amorphous Al2O3 surface with OH at an areal density of 7.2 nm⁻², F atom (bonded to Cl, and to Al of the surface) of intact adsorbed ClF3, 0.90 nm⁻² coverage by PBEsol ΔSCF on r2SCAN+rVV10 geometries (remark: not checked against measurements; one small patch, and a learned potential made the glass; the surface is metastable, as it has a lower form; at best metastable, as a reacted form is lower) => core-level F 1s binding-energy shift (relative to F bonded to Cl in gaseous ClF3, 1.71 Å from its heavy neighbour) -2.64 eV
dried amorphous SiO2, with strained, exposed Si and 1.4 free OH per nm², F atom (bonded to Si of the surface; one of 2 alike) of reacted HfF4 (split into F2Hf (on O) and 2 × F (on Si)), coverage 0.69 per nm² by PBEsol ΔSCF on r2SCAN+rVV10 geometries (remark: not checked against measurements; one small patch, and a learned potential made the glass; the surface is metastable, as it has a lower form; other products may be lower) => core-level F 1s binding-energy shift (relative to F bonded to Hf in gaseous HfF4) -0.29 eV
amorphous HfO2 with 6.7 OH per nm², F atom (bonded to C, and to Hf of the surface) of intact adsorbed hexafluoroacetylacetone (enol), coverage 0.84 per nm² by PBEsol ΔSCF on r2SCAN+rVV10 geometries (remark: not checked against measurements; one small patch, and a learned potential made the glass; at best metastable, as a reacted form is lower; a bond of the surface opens) => core-level F 1s binding-energy shift (relative to F bonded to C in gaseous Hhfac, 1.32 Å from its heavy neighbour) -1.29 eV